* Ga5InTe6 in Cm, sheet, 2 layers thick: HSE06@PBE calculated direct band gap 1.923 eV
* SiTiY in P4/nmm, neutral vacant Si site (Va(Si)), 24-atom simulation cell: PBE electronic DOS in a window of about ±0.4 eV centered on the Fermi energy 1.064 states/eV per atom, degree of spin polarisation around E_F -3.78 %, largest local magnetic moment (spin contribution) 0.351 Bohr magnetons
* Cs2I6Pt in Fm-3m, Te substitutional on I (Te(I)), 16.7% Te doping: LDA (remark: doubtful) net spin magnetisation per cell 0.164 Bohr magnetons, largest local magnetic moment (spin contribution) 0.050 Bohr magnetons
* AsBaFZn (100) surface in P4/nmm, thickness t = 4.2 Å: PBEsol surface energy per unit area 0.64 J/m2
* w-BN (10-10) surface, thickness t = 8.9 Å: PBE surface energy per unit area 1.94 J/m2
* Ti2WN3 in C2/m: TPSS calculated electronic band gap 0.00 eV
* Ge11Si in P3m1, neutral Cu at an interstitial site (Cu(i)), 36-atom simulation cell: PBE0 (remark: doubtful) net spin magnetisation per cell 0.996 Bohr magnetons
* ordered SnSe1.25S0.75 in Cm, Br substitutional on S (Br(S)) (site 1 of 3), 1/6 substitution: r²SCAN lattice constant a 13.26 Å, unit cell dimension b 7.599 Å, unit cell dimension c 7.692 Å, ⟨d⟩ from the doped site to its 3 NNs 2.905 Å, change in cell volume per atom 1.323 %
* CuPt-ordered InGaSb2 in R3m, (11-20) surface, 6.7 Å film: r²SCAN ionization potential (IP) 4.82 eV
* GaP, Cd substitutional on Ga (Cd(Ga)), 1/16 substitution: MS2 calculated largest eigenvalue gap in the neighborhood of the Fermi level 1.824 eV, calculated energy gap between occupied and unoccupied states 0.000 eV; vs experiment: GaP (F-43m): band gap = 2.2 eV (p-type)
* BiLuO8V2 in I-4: AM05 harmonic average of the effective mass of holes over crystal directions 1.451 mₑ
* ordered MgS0.5Se0.5 (11-20) surface in R3m, thickness t = 6.1 Å: HSE06@PBE calculated direct band gap 3.828 eV
* BiSbS3, neutral Sb-on-S antisite (next to 1 Bi and 2 Sb) in a sheet, 20-atom cell, from the pure elements: PBE formation enthalpy 1.34 eV
* BaLiP in P31m, C substitutional on P (C(P)) (next to 3 Ba and 6 Li), 1/9 substitution: PBEsol calculated largest eigenvalue gap in the neighborhood of the Fermi level 0.894 eV, calculated energy gap between occupied and unoccupied states 0.000 eV
* KS in P-62m, neutral vacant S site (Va(S)) (site 2 of 2), sulfur-rich, 36 atoms/cell: TPSS (remark: doubtful: it includes the strain energy of another functional's geometry) formation enthalpy 1.07 eV
* As3Mg2Sn2 in R3m: PBE lowest Γ-point phonon frequency excluding acoustic modes (imaginary reported as negative) 28.20 1/cm
* MoSi2 in Fmmm, Nb substituting for Mo, under +0.75% of biaxial strain in the (110) plane, 1 in 9: PBE lattice constant a 4.552 Å, unit cell dimension b 4.582 Å, unit cell dimension c 7.928 Å, ⟨d⟩ from the doped site to its 10 NNs 2.650 Å, change in cell volume per atom 0.354 %
* HfNb2O6 in P4_2/mnm: r²SCAN lattice constant a 4.904 Å, unit cell dimension c 9.028 Å
* ScIn2GaO6 in R3: PW91 mean atomic volume 12.0 Å³/atom
* HfO2 in P42/nmc, (100) surface, 10.7 Å film: r²SCAN EA 1.68 eV; vs experiment: HfO2 (phase not stated): electron affinity = 2.7 eV
* GeHfN8Si4 in I-4, neutral Si self-interstitial (Si(i)), 28-site supercell, all Δμ = 0 relative to the elemental phases: SevenNet-0 (machine-learned potential) formation enthalpy 3.36 eV
* InO7ScSi2 in C2, neutral In self-interstitial (In(i)), 33-atom simulation cell: r²SCAN+rVV10 calculated largest eigenvalue gap in the neighborhood of the Fermi level 1.652 eV, calculated energy gap between occupied and unoccupied states 0.646 eV
* CaMg4O24PbS6 in P-3: LDA (remark: doubtful) electron effective mass m* 4.28 mₑ
* ordered Sn0.5Ge0.5 in F-43m: SevenNet-0 (machine-learned potential) mean atomic volume 30.0 Å³/atom